DFT results

the reaction MoH2Cp2* + O* → MoH2(Cp)* + cyclo[CH(O)CHCHCHCH]* on Mo(110) by harmonic transition-state theory on RPBE//rev-vdW-DF2 => log10 of the backward rate constant in s⁻¹ (300 °C, per site at unit coverages) 0.1